According to r²SCAN+rVV10, the short-circuited Al/BaTiO3/Al heterostructure (tetragonal P4mm film, all layers (001)-oriented) (16 cation planes thick, ending in TiO2 below and BaO above, fcc Al strained to fit the film, abrupt single-domain model, polarized toward the top interface, polarity named as it started, at the interface that the polarization points away from) (remark: not checked against measurements; the film lost most of its polarization as it relaxed; an electrode reconstructed) has an interlayer spacing between the last cation layer of the film and the first electrode layer of 2.11 Å, an interface-plane rumpling on the electrode side of 0.00 Å, a net Bader charge on the half of the electrode adjacent to the interface of 6.26 e/nm², an average Bader charge per O atom in the film's outermost O layer of -1.47 e and a maximum O–cation rumpling at the film's termination (positive for O outward) of 0.23 Å.

According to r²SCAN+rVV10, a shorted capacitor of wurtzite Al0.67Sc0.33N (0001) between Al-ended RhAl(001) electrodes (8 cation planes thick, ordered alloy with zigzag chains of the rarer cation, CsCl-type RhAl strained to fit the film, abrupt single-domain model, at the interface that the polarization points toward) (remark: not checked against measurements; the electrode is strained by up to 5.3%) has an interlayer spacing between the last cation layer of the film and the first electrode layer of 2.75 Å, an interface-plane rumpling on the electrode side of 0.16 Å, a net Bader charge on the half of the electrode adjacent to the interface of -3.52 e/nm², an average Bader charge per N atom in the film's outermost N layer of -2.23 e and a maximum N–cation rumpling at the film's termination (positive for N outward) of -0.49 Å.

According to r²SCAN+rVV10, a short-circuited Cu(111)/Hf0.5Zr0.5O2(001)/Cu(111) capacitor with a polar Pca2_1 film (8 cation planes thick, ordered alloy, fcc Cu strained to fit the film, abrupt single-domain model, polarization counted from cubic fluorite, at the interface that the polarization points away from) (remark: not checked against measurements) has an interlayer spacing between the last cation layer of the film and the first electrode layer of 2.89 Å, an interface-plane rumpling on the electrode side of 0.59 Å, a net Bader charge on the half of the electrode adjacent to the interface of 2.47 e/nm², an average Bader charge per O atom in the film's outermost O layer of -1.25 e and a maximum O–cation rumpling at the film's termination (positive for O outward) of 1.70 Å.

At the r²SCAN+rVV10 level, a shorted MIM capacitor with a wurtzite AlN(0001) dielectric and Rh(001) electrodes (8 cation planes thick, fcc Rh strained to fit the film, abrupt single-domain model, at the interface that the polarization points away from) (remark: not checked against measurements) shows an interlayer spacing between the last cation layer of the film and the first electrode layer of 2.55 Å, an interface-plane rumpling on the electrode side of 0.03 Å, a net Bader charge on the half of the electrode adjacent to the interface of 2.14 e/nm², an average Bader charge per N atom in the film's outermost N layer of -2.02 e and a maximum N–cation rumpling at the film's termination (positive for N outward) of 0.64 Å.

At the r²SCAN+rVV10 level, a short-circuited Ru(0001)/Hf0.5Zr0.5O2(111)/Ru(0001) capacitor with a polar Pca2_1 film (6 cation planes thick, ordered alloy, at +2% biaxial strain, hcp Ru strained to fit the film, abrupt single-domain model, polarization counted from cubic fluorite, at the interface that the polarization points away from) (remark: not checked against measurements) shows an interlayer spacing between the last cation layer of the film and the first electrode layer of 2.82 Å, an interface-plane rumpling on the electrode side of 0.17 Å, a net Bader charge on the half of the electrode adjacent to the interface of 1.18 e/nm², an average Bader charge per O atom in the film's outermost O layer of -1.24 e and a maximum O–cation rumpling at the film's termination (positive for O outward) of 0.93 Å.

At the r²SCAN+rVV10 level, the VN(001)/wz-AlN(0001)/VN(001) stack in short circuit (8 cation planes thick, rock-salt VN strained to fit the film, abrupt single-domain model, at the interface that the polarization points away from) (remark: not checked against measurements; the electrode is strained by up to 7.3%; an electrode reconstructed) shows an interlayer spacing between the last cation layer of the film and the first electrode layer of 2.86 Å, an interface-plane rumpling on the electrode side of 0.81 Å, a net Bader charge on the half of the electrode adjacent to the interface of 0.57 e/nm², an average Bader charge per N atom in the film's outermost N layer of -2.23 e and a maximum N–cation rumpling at the film's termination (positive for N outward) of 0.67 Å.

At the r²SCAN+rVV10 level, the short-circuited Pt/BaTiO3/Pt heterostructure (tetragonal P4mm film, all layers (001)-oriented) (21 cation planes thick, ending in TiO2, fcc Pt strained to fit the film, abrupt single-domain model, at the interface that the polarization points toward) (remark: not checked against measurements) shows an interlayer spacing between the last cation layer of the film and the first electrode layer of 2.01 Å, an interface-plane rumpling on the electrode side of 0.00 Å, a net Bader charge on the half of the electrode adjacent to the interface of -0.36 e/nm², an average Bader charge per O atom in the film's outermost O layer of -1.15 e and a maximum O–cation rumpling at the film's termination (positive for O outward) of -0.13 Å.

At the r²SCAN+rVV10 level, a hexagonal wurtzite AlN(0001) slab between the C-terminated (111) surfaces of two TaC electrodes shorted together (8 cation planes thick, rock-salt TaC strained to fit the film, abrupt single-domain model, at the interface that the polarization points away from) (remark: not checked against measurements) shows an interlayer spacing between the last cation layer of the film and the first electrode layer of 2.03 Å, an interface-plane rumpling on the electrode side of 0.00 Å, a net Bader charge on the half of the electrode adjacent to the interface of 2.25 e/nm², an average Bader charge per N atom in the film's outermost N layer of -1.98 e and a maximum N–cation rumpling at the film's termination (positive for N outward) of 0.57 Å.

According to r²SCAN+rVV10, a short-circuited W(110)/Hf0.5Zr0.5O2(001)/W(110) capacitor with a polar Pca2_1 film (8 cation planes thick, ordered alloy, at -2% biaxial strain, bcc W strained to fit the film, abrupt single-domain model, polarization counted from cubic fluorite, at the interface that the polarization points away from) (remark: not checked against measurements) has an interlayer spacing between the last cation layer of the film and the first electrode layer of 2.84 Å, an interface-plane rumpling on the electrode side of 0.25 Å, a net Bader charge on the half of the electrode adjacent to the interface of 3.31 e/nm², an average Bader charge per O atom in the film's outermost O layer of -1.26 e and a maximum O–cation rumpling at the film's termination (positive for O outward) of 1.49 Å.

At the r²SCAN+rVV10 level, a short-circuited SrRuO3/BaTiO3/SrRuO3 (001) capacitor with a tetragonal P4mm film and SrO-terminated electrodes (17 cation planes thick, ending in TiO2, cubic perovskite SrRuO3 strained to fit the film, abrupt single-domain model, with Hf in place of all the outermost cations at its top interface, polarized away from the top interface, at the interface that the polarization points toward) (remark: not checked against measurements) shows an interlayer spacing between the last cation layer of the film and the first electrode layer of 1.88 Å, an interface-plane rumpling on the electrode side of 0.09 Å, a net Bader charge on the half of the electrode adjacent to the interface of 0.85 e/nm², an average Bader charge per O atom in the film's outermost O layer of -1.31 e and a maximum O–cation rumpling at the film's termination (positive for O outward) of -0.06 Å.

At the r²SCAN+rVV10 level, a polar orthorhombic Hf0.5Zr0.5O2(111) thin film (space group Pca2_1) with chromium (111) top and bottom electrodes shorted together (6 cation planes thick, ordered alloy, bcc Cr strained to fit the film, abrupt single-domain model, polarization counted from cubic fluorite, at the interface that the polarization points toward) (remark: not checked against measurements; the electrode is strained by up to 6.0%) shows an interlayer spacing between the last cation layer of the film and the first electrode layer of 2.41 Å, an interface-plane rumpling on the electrode side of 0.09 Å, a net Bader charge on the half of the electrode adjacent to the interface of 0.33 e/nm², an average Bader charge per O atom in the film's outermost O layer of -1.34 e and a maximum O–cation rumpling at the film's termination (positive for O outward) of 1.05 Å.

According to r²SCAN+rVV10, the short-circuited V/PbTiO3/V heterostructure (tetragonal P4mm film, all layers (001)-oriented) (17 cation planes thick, ending in TiO2, bcc V strained to fit the film, abrupt single-domain model, at the interface that the polarization points toward) (remark: not checked against measurements; the electrode is strained by up to 7.9%) has an interlayer spacing between the last cation layer of the film and the first electrode layer of 1.89 Å, an interface-plane rumpling on the electrode side of 0.00 Å, a net Bader charge on the half of the electrode adjacent to the interface of 3.14 e/nm², an average Bader charge per O atom in the film's outermost O layer of -1.30 e and a maximum O–cation rumpling at the film's termination (positive for O outward) of -0.10 Å.

At the r²SCAN+rVV10 level, a shorted metal-ferroelectric-metal structure of Pca2_1 Hf0.5Zr0.5O2(001) with Ta-terminated TaN(111) as top and bottom electrodes (8 cation planes thick, ordered alloy, rock-salt TaN strained to fit the film, abrupt single-domain model, polarization counted from cubic fluorite, at the interface that the polarization points toward) (remark: not checked against measurements; an electrode reconstructed) shows an interlayer spacing between the last cation layer of the film and the first electrode layer of 2.55 Å, an interface-plane rumpling on the electrode side of 0.40 Å, a net Bader charge on the half of the electrode adjacent to the interface of 1.38 e/nm², an average Bader charge per O atom in the film's outermost O layer of -1.32 e and a maximum O–cation rumpling at the film's termination (positive for O outward) of 1.01 Å.

According to r²SCAN+rVV10, a slab of hexagonal wurtzite GaN(0001) in contact on both sides with the Zr-terminated surface of short-circuited ZrB2(0001) electrodes (8 cation planes thick, AlB2-type ZrB2 strained to fit the film, abrupt single-domain model, at the interface that the polarization points toward) (remark: not checked against measurements; the film reconstructed here) has an interlayer spacing between the last cation layer of the film and the first electrode layer of 2.55 Å, an interface-plane rumpling on the electrode side of 0.00 Å, a net Bader charge on the half of the electrode adjacent to the interface of 8.97 e/nm², an average Bader charge per N atom in the film's outermost N layer of -1.75 e and a maximum N–cation rumpling at the film's termination (positive for N outward) of 0.99 Å.

According to r²SCAN+rVV10, a shorted metal-ferroelectric-metal structure of Pca2_1 Hf0.5Zr0.5O2(001) with Ti-terminated TiN(111) as top and bottom electrodes (8 cation planes thick, ordered alloy, rock-salt TiN strained to fit the film, abrupt single-domain model, polarization counted from cubic fluorite, with 1/6 O added for each outermost cation at its top interface, polarized away from the top interface, at the interface that the polarization points toward) (remark: not checked against measurements; the film became distorted at an interface; the film reconstructed here) has an interlayer spacing between the last cation layer of the film and the first electrode layer of 2.63 Å, an interface-plane rumpling on the electrode side of 0.20 Å, a net Bader charge on the half of the electrode adjacent to the interface of 5.86 e/nm², an average Bader charge per O atom in the film's outermost O layer of -1.41 e and a maximum O–cation rumpling at the film's termination (positive for O outward) of 1.53 Å.

According to r²SCAN+rVV10, a shorted metal-ferroelectric-metal structure of Pca2_1 Hf0.5Zr0.5O2(001) with O-terminated RuO2(100) as top and bottom electrodes (4 cation planes thick, ordered alloy, rutile RuO2 strained to fit the film, abrupt single-domain model, polarization counted from cubic fluorite, polarity named as it started, at the interface that the polarization points toward) (remark: not checked against measurements; the film distorted out of its phase; the film reconstructed here) has an interlayer spacing between the last cation layer of the film and the first electrode layer of 1.60 Å, an interface-plane rumpling on the electrode side of 0.51 Å, a net Bader charge on the half of the electrode adjacent to the interface of -1.63 e/nm², an average Bader charge per O atom in the film's outermost O layer of -1.12 e and a maximum O–cation rumpling at the film's termination (positive for O outward) of 1.33 Å.

According to r²SCAN+rVV10, a short-circuited SrRuO3/PbTiO3/SrRuO3 (001) capacitor with a tetragonal P4mm film and RuO2-terminated electrodes (17 cation planes thick, ending in PbO, cubic perovskite SrRuO3 strained to fit the film, abrupt single-domain model, with Sr in place of all the outermost cations at its top interface, polarized away from the top interface, at the interface that the polarization points away from) (remark: not checked against measurements) has an interlayer spacing between the last cation layer of the film and the first electrode layer of 2.19 Å, an interface-plane rumpling on the electrode side of 0.09 Å, a net Bader charge on the half of the electrode adjacent to the interface of -0.66 e/nm², an average Bader charge per O atom in the film's outermost O layer of -1.15 e and a maximum O–cation rumpling at the film's termination (positive for O outward) of 0.21 Å.

According to r²SCAN+rVV10, a shorted capacitor of polar (Pca21) Hf0.5Zr0.5O2 (001) between Mo(110) electrodes (8 cation planes thick, ordered alloy, bcc Mo strained to fit the film, abrupt single-domain model, polarization counted from cubic fluorite, with Y in place of all the outermost cations and 1/2 O removed for each outermost cation at its top interface, polarized toward the top interface, at the interface that the polarization points away from) (remark: not checked against measurements) has an interlayer spacing between the last cation layer of the film and the first electrode layer of 2.77 Å, an interface-plane rumpling on the electrode side of 0.28 Å, a net Bader charge on the half of the electrode adjacent to the interface of 2.97 e/nm², an average Bader charge per O atom in the film's outermost O layer of -1.25 e and a maximum O–cation rumpling at the film's termination (positive for O outward) of 1.45 Å.

According to r²SCAN+rVV10, a short-circuited Ru(0001)/wurtzite GaN(0001)/Ru(0001) capacitor (8 cation planes thick, hcp Ru strained to fit the film, abrupt single-domain model, at the interface that the polarization points toward) (remark: not checked against measurements; the film reconstructed here) has an interlayer spacing between the last cation layer of the film and the first electrode layer of 2.41 Å, an interface-plane rumpling on the electrode side of 0.08 Å, a net Bader charge on the half of the electrode adjacent to the interface of -1.44 e/nm², an average Bader charge per N atom in the film's outermost N layer of -1.56 e and a maximum N–cation rumpling at the film's termination (positive for N outward) of -0.68 Å.

According to r²SCAN+rVV10, the short-circuited Pt/KNbO3/Pt heterostructure (tetragonal P4mm film, all layers (001)-oriented) (17 cation planes thick, ending in KO, fcc Pt strained to fit the film, abrupt single-domain model, at the interface that the polarization points toward) (remark: not checked against measurements) has an interlayer spacing between the last cation layer of the film and the first electrode layer of 2.57 Å, an interface-plane rumpling on the electrode side of 0.44 Å, a net Bader charge on the half of the electrode adjacent to the interface of 0.42 e/nm², an average Bader charge per O atom in the film's outermost O layer of -1.09 e and a maximum O–cation rumpling at the film's termination (positive for O outward) of 0.19 Å.

According to r²SCAN+rVV10, a short-circuited metal-ferroelectric-metal stack of orthorhombic Pca2_1 ZrO2(001) with LaO-terminated LaNiO3(001) on both sides (8 cation planes thick, cubic perovskite LaNiO3 strained to fit the film, abrupt single-domain model, polarization counted from cubic fluorite, at the interface that the polarization points toward) (remark: not checked against measurements; the electrode is strained by up to 5.7%; an electrode reconstructed) has an interlayer spacing between the last cation layer of the film and the first electrode layer of 1.92 Å, an interface-plane rumpling on the electrode side of 1.39 Å, a net Bader charge on the half of the electrode adjacent to the interface of -1.62 e/nm², an average Bader charge per O atom in the film's outermost O layer of -1.35 e and a maximum O–cation rumpling at the film's termination (positive for O outward) of 0.89 Å.

According to r²SCAN+rVV10, a shorted capacitor of tetragonal (P4mm) BaTiO3 (001) between Ir-ended IrAl(001) electrodes (16 cation planes thick, ending in TiO2 below and BaO above, CsCl-type IrAl strained to fit the film, abrupt single-domain model, polarized away from the top interface, at the interface that the polarization points away from) (remark: not checked against measurements; the electrode is strained by up to 6.2%) has an interlayer spacing between the last cation layer of the film and the first electrode layer of 2.66 Å, an interface-plane rumpling on the electrode side of 0.25 Å, a net Bader charge on the half of the electrode adjacent to the interface of 0.09 e/nm², an average Bader charge per O atom in the film's outermost O layer of -1.20 e and a maximum O–cation rumpling at the film's termination (positive for O outward) of 0.46 Å.

At the r²SCAN+rVV10 level, a slab of hexagonal wurtzite AlN(0001) in contact on both sides with the Zr-terminated surface of short-circuited ZrB2(0001) electrodes (8 cation planes thick, AlB2-type ZrB2 strained to fit the film, abrupt single-domain model, at the interface that the polarization points toward) (remark: not checked against measurements) shows an interlayer spacing between the last cation layer of the film and the first electrode layer of 2.47 Å, an interface-plane rumpling on the electrode side of 0.00 Å, a net Bader charge on the half of the electrode adjacent to the interface of 4.11 e/nm², an average Bader charge per N atom in the film's outermost N layer of -2.42 e and a maximum N–cation rumpling at the film's termination (positive for N outward) of -0.64 Å.

According to r²SCAN+rVV10, a shorted MIM capacitor with a wurtzite Al0.75Sc0.25N(0001) dielectric and Cr(111) electrodes (8 cation planes thick, ordered alloy with zigzag chains of the rarer cation, bcc Cr strained to fit the film, abrupt single-domain model, at the interface that the polarization points toward) (remark: not checked against measurements; the electrode is strained by up to 7.1%; an electrode reconstructed) has an interlayer spacing between the last cation layer of the film and the first electrode layer of 1.86 Å, an interface-plane rumpling on the electrode side of 0.80 Å, a net Bader charge on the half of the electrode adjacent to the interface of -3.51 e/nm², an average Bader charge per N atom in the film's outermost N layer of -2.26 e and a maximum N–cation rumpling at the film's termination (positive for N outward) of -0.27 Å.